Calculated properties

Compound  Space group  System  Functional  Remark  Result
Ca$_{3}$MgAg$_{2}$  #123  -  DFT-HSE06  doubtful: it includes the strain energy of another functional's geometry  formation energy from the elements -0.19 eV per atom
BaNiSn  P213  -  PET-OMat-S (machine-learned potential)  -  formation energy from the elements -0.41 eV per atom
AuCu3-type YTl$_{3}$  #221  (111) surface plane, 10.8 Å thick layer  DFT-HSE06  doubtful  density of states within about 0.2 eV of the Fermi energy 0.495 states/eV per atom
La$_{2}$PoTe  #123  -  PET-MAD-S 1.6 (machine-learned potential)  -  V/N 34.7 Å³ per atom